formula, space group, system, method, remark, result
RuO4* → RuO3* + O* on Ru(10-15) precovered with 8.9 O/nm², -, 1.35 nm² cell, optB88-vdW//rev-vdW-DF2, "the same calculation in rev-vdW-DF2 missed its lab check on clean surfaces' barriers; the barrier may be too high, as the path starts above the reactants' lowest state; the layer rearranges into a higher form than its reference, and a lower one may exist; the search may have missed a lower arrangement of the layer; the saddle is mainly another motion than the bond's breaking", transition-state energy referenced to the vapour-phase reactant -3.11 eV; ΔETS relative to the clean surface (gas-phase reference for both) 3.34 eV
amorphous phase of InGaZnO4 (270 K/ps quench), -, "O atom (bonded to 1 In and 2 Ga; 3.30 Å from the defect) at an O vacancy holding two H (charge +2; as one H on metal and a hydroxyl; the missing O was bonded to 2 In and 2 Ga; nearest metals Ga at 1.8 Å, In at 2.0 Å, Ga at 2.4 Å, In at 2.6 Å and In at 3.7 Å)", r2SCAN, "not checked against measurements; a learned potential made the glass; without the cell's charged background, about 0.2 eV higher per unit of positive charge; with the core hole its sign may differ", initial-state oxygen 1s core-electron binding energy minus its mean value in the film without defects 0.21 eV; initial-state O 1s core-level shift (CLS) from the same atom's binding energy in the pristine structure 0.09 eV
monoclinic ZrO2, "P2_1/c, monoclinic", "Cu incorporated on the Zr sublattice (Cu_Zr), in its lowest form at each charge", DD-r2SCAN, the supercell may bias an open shell's anisotropy; not checked against measurements, "linear strain dependence of the formation energy under in-plane biaxial tension on (001), defect charge -2, Fermi level pinned at the valence band edge -108 meV/%; rate of change of formation energy with axial tensile strain, stress applied along [100] only, charge -2, electron chemical potential at the valence band maximum -63 meV/%"
chain-C6 adsorbed on Al/Sc-terminated Al3Sc(111), -, chain-C6: a chain of bare carbon atoms, RPBE//rev-vdW-DF2, the same calculation in rev-vdW-DF2 missed its lab check, formation energy relative to CH4(g) and H2(g) 11.81 eV
alpha-quartz SiO2, "P3_221, trigonal", "Be interstitial (Be_i), in the lowest form on its migration path", HSE06, not checked against measurements, "V_rel (q = +2, EF = VBM) -3.8 Å3; relaxation volume in charge state +2 with the Fermi level at the conduction band minimum 29.8 Å3"
adlayer of IrCp on Ir(111), -, 1.61 nm² cell, optB88-vdW//rev-vdW-DF2, "not checked against measurements; a forced packing, past saturation", "mean formation energy per adsorbate at 5.6 per nm², against Ir(s), CH4(g) and H2(g) 6.13 eV"
MoP, "P-6m2, hexagonal", "free-standing (0001) slab, 0.8 nm thick,, 5 atomic layers, both faces Mo-terminated, with 5.5 H atoms/nm² adsorbed in an ordered layer on the top face", PBEsol on rescaled r2SCAN geometries, this method missed its lab check on elements' work functions, work function Φ averaged over both faces 4.19 eV
Cu2O(100) with 5.6 bridging OH per nm² (a model of copper's native oxide), -, "reaction O-H* + MoCl5 → O-MoCl4* + HCl at a full inhibitor layer of bis(dimethylamino)dimethylsilane (bound by SiMe2(NMe2)2 + H* → SiC4H12N* + C2H7N; 1.4 per nm²), 1.43 nm² cell, gas at 10 Pa", transition-state theory on r2SCAN+rVV10, not checked against measurements; an unconfirmed saddle; with estimated vibrations, "activation energy of the reaction from the adsorbed state, from the local Arrhenius slope at 400 °C 0.83 eV; log10 of the prefactor of the reaction from the adsorbed state in s⁻¹ at 400 °C 13.2; lg(k/s⁻¹) for the reaction starting from the adsorbed state, 400 °C 7.0; log10 kr (reverse reaction, kr in s⁻¹) at 400 °C 8.0; log10 of the reaction probability per surface collision at 400 °C 0.0"
homogeneous gas-phase protolytic reaction between SiCl4 and HCOOH producing SiCl3OCHO and HCl, -, -, r2SCAN-D4//ωB97X-D3(BJ), the same calculation in ωB97M-V missed its lab check on activation energies, activation enthalpy at 298 K relative to the separated reactants on the singlet surface 62.9 kJ mol⁻¹
Li2PtGa, "F-43m, cubic", r2SCAN structure, HSE06, -, "ρ₀ × λ, isotropic constant electron mean free path 8.50 ×10⁻¹⁶ Ω m²"
"free-standing HfO2 slab (parent phase: polar orthorhombic Pca21, orientation: (111), cation layers: 3)", -, "polar axis c, with 4 H2O taken up on each face per 45 Å² cell", r2SCAN on r2SCAN+rVV10 geometries, not checked against measurements; some molecules are loosely bound and turn easily; sensitive to the arrangement of H, vacuum level difference between the polar faces (positive minus negative) -2.46 eV
the aqueous cleavage of the Si-Cl bond of Si(SiH3)3-Cl (a cluster model of silicon after a halogen's etch) by F⁻, -, "2 further explicit waters, etchant at 1 mol/L, associative path", DLPNO-CCSD(T)/CBS//B3LYP-D4 plus ωB97M-V/SMD solvation, "this method missed its lab check; no saddle was found, so a constrained structure stands in for it; in ωB97M-V/SMD it lies below a neighboring minimum, so is no barrier from that side", "first transition-state free energy referenced to the reactants at infinite separation (silicon–fluorine bond formation, 25 °C) 27.4 kJ mol⁻¹"
gas-phase ScCl3(CO) fragmentation yielding ScCl3 and CO, -, -, ωB97M-V//ωB97X-D3(BJ), not checked against measurements, 0 K bond dissociation energy 0.64 eV
wurtzite AlN with Sc on 16.7% of the cation sites, -, "(0001) film at +2% biaxial strain, one quasi-random Al40Sc8N48 cell", r2SCAN+rVV10, -, mean net Bader charge of Al 2.49 e; mean net Bader charge of Sc 1.90 e; mean net Bader charge of N -2.40 e
gas-phase reaction SnH3(NEtMe) → SnH3 + NEtMe, -, -, ωB97M-V//PBE0-D3(BJ), not checked against measurements, bond strength as the dissociation enthalpy at T = 298 K 247.2 kJ mol⁻¹; Gibbs free energy of reaction at 298 K and 1 bar 196 kJ mol⁻¹; Gibbs free energy of reaction at 500 K and 1 bar 161 kJ mol⁻¹; Gibbs free energy of reaction at 700 K and 1 bar 128 kJ mol⁻¹
amorphous Ga-Zn oxide (Ga:Zn = 1:2), -, "O atom (neighbours Zn at 1.90 Å (which has 4 O), Zn at 1.91 Å (3 O), Zn at 1.93 Å (4 O); 2.94 Å from the defect) at an O vacancy holding two H (charge 0; as two H on metals; the missing O was bonded to 1 Ga and 3 Zn; nearest metals Zn at 1.6 Å, Ga at 1.9 Å, Zn at 1.9 Å, Zn at 3.0 Å and Zn at 3.2 Å)", LAK on r2SCAN geometries, such values missed their lab check; a learned potential made the glass, C_Q(¹⁷O) 4.38 MHz; quadrupole asymmetry parameter η 0.52
amorphous Ga2O3, -, "O atom (neighbours Ga at 1.84 Å (which has 4 O), Ga at 1.87 Å (4 O), Ga at 2.01 Å (5 O)), defect-free, quenched sample 4", r2SCAN, not checked against measurements; a learned potential made the glass, initial-state oxygen 1s core-electron binding energy minus its mean value in the film without defects 0.14 eV
"electron-induced cleavage of a free SeO2(OH)2 molecule into neutral SeO2(OH), the OH⁺ fragment ion and 2 outgoing electrons", -, -, B2GP-PLYP-D3(BJ)//ωB97X-D3(BJ), not checked against measurements, thermochemical threshold Eth(0 K) 15.70 eV
gas-phase dissociative ionization e⁻ + TiCl2(OEt) → TiCl(OEt)⁺ + Cl + 2 e⁻, -, -, B2GP-PLYP-D3(BJ)//ωB97X-D3(BJ), not checked against measurements, thermochemical threshold Eth(0 K) 11.75 eV
the gas-phase reaction Al(CH2CHCH2)(N(CH3)2)2 → AlH(CH2CHCH2)(N(CH3)2) + CH3NCH2, -, -, r2SCAN+rVV10//PBE0-D3(BJ), not checked against measurements, enthalpy of reaction at 298 K 169.8 kJ mol⁻¹
single H atom inserted into amorphous W2N, -, "in one cell, at the highest saddle of the easiest endless path, with nearby atoms W 1.88, W 1.91, W 2.01, W 2.36 Å away, without zero-point energy", PBEsol on rescaled r2SCAN geometries, not checked against measurements; for H in metallic glasses such barriers are mostly above the measured ones; a learned potential made the glass, per-atom permeation barrier relative to gaseous H2 0.40 eV
TiC, "Fm-3m, cubic", "silicon atoms randomly occupying titanium lattice sites, 5.8 per 100 lattice sites, or 12% of the Ti sites", LDA on PBEsol geometries, -, N(EF) 0.15 states/(eV atom)
La-doped HfO2/SiO2 on Si(001), -, "O atom (bonded to 1 Si at 1.62 Å, 1 Hf at 2.09 Å and 1 La at 2.65 Å; 0.2 Å into the amorphous HfO2 from the SiO2/HfO2 interface nearest the channel's upper face) in a stack", HSE06 ΔSCF, atoms' shifts narrowly missed their lab check; one small model of the interface; includes this model's interface dipole, O 1s core-level shift (CLS) from the average BE inside the amorphous SiO2 covering the channel's upper face -1.16 eV
"In-Ga-Zn oxide (amorphous, 3:1:2 metal atomic ratio)", -, "In atom (bonded to 6 O; 3.26 Å from the defect) at interstitial H (charge -1; as H on metal; nearest metals Ga at 1.8 Å, In at 1.8 Å, Zn at 2.9 Å, In at 3.0 Å and In at 3.3 Å)", r2SCAN, "such values missed their lab check, which had only other elements; a learned potential made the glass; usually not the lowest form at this charge; the sign means little, as η is near 1", ¹¹⁵In C_Q 336 MHz; quadrupole asymmetry parameter η 0.94
NbSi2, "P6_222, hexagonal", vacant Si site (Va_Si), RPBE + dilute-defect thermodynamics, the same calculation in r2SCAN missed its lab check on diffusion in compounds, effective formation energy at 300 °C in the stoichiometric crystal 2.21 eV; effective formation energy at 300 °C with 0.2 at.% excess Nb 1.13 eV; effective formation energy at 300 °C with 0.2 at.% excess Si 3.24 eV
polar orthorhombic (Pca21) HfO2 with Mg on 3.12% of the cation sites and compensating vacancies on 1.56% of the O sites, -, "clamped to the polar phase's (001) plane at +1% biaxial strain, in its own lowest orientation, one quasi-random Hf31MgO63 cell", PBEsol, not checked against measurements, shortest cell edge in the pseudocubic setting 4.993 Å; intermediate edge length of the pseudocubic cell 5.066 Å; pseudocubic long-axis length 5.273 Å
CH3C(CH)C(CH2)CH2(ads) on RuAl(100) with Al termination, -, -, rev-vdW-DF2, -, shortest C–Al bond length between adsorbate and surface 2.02 Å; largest C-C bond length inside the adsorbate 1.51 Å
amorphous Zr2Al2O7 with one added Li atom, -, "charge 0, mean over cells", r2SCAN, a learned potential made the glass; charge or spin leaves the guest in some cells, Bader charge of Li at the transition state of migration 0.88 e; total magnetization at the diffusion saddle point 1 μB; nearest-neighbor distance of Li at the transition state of migration 1.81 Å; deformation energy of the glass at the diffusion transition state 2.55 eV
"In-Ga-Zn oxide (amorphous, 1:1:2 metal atomic ratio)", -, "Zn atom (bonded to 4 O; 3.03 Å from the defect) at an O vacancy holding two H (charge +2; as one H on metal and a hydroxyl; the missing O was bonded to 2 In and 2 Zn; nearest metals Zn at 1.8 Å, In at 2.1 Å, In at 2.4 Å, Zn at 3.0 Å and Ga at 3.4 Å)", HSE06 on r2SCAN geometries, such values missed their lab check; a learned potential made the glass, nuclear quadrupole coupling constant C_Q of ⁶⁷Zn 31.7 MHz
gaseous BiH2(NHMe), -, -, PBE0-D3(BJ), -, "shortest Bi-H distance, centre to ligand 1.789 Å; maximum Bi-H distance between the central atom and its ligands 1.807 Å; Bi-L bond length (L bound through N) 2.137 Å; intrinsic atomic orbital (IAO) charge of the central Bi atom 0.58 e; net Bader charge on the Bi center 1.06 e"
gas-phase dissociation TaF5(NCMe) → TaF5 + MeCN, -, NCMe: acetonitrile, ωB97M-V//ωB97X-D3(BJ), not checked against measurements, 0 K bond dissociation energy 0.99 eV
ZrRu2, "P6_3/mmc, hexagonal", r2SCAN structure, r2SCAN, -, Sharvin conductance per unit area through the (0001) plane 0.563 ×10¹⁵ S/m²; Sharvin conductance per unit area through the (10-10) plane 0.452 ×10¹⁵ S/m²; Sharvin conductance per unit area through the (11-20) plane 0.458 ×10¹⁵ S/m²; Sharvin conductance per unit area through the (10-11) plane 0.503 ×10¹⁵ S/m²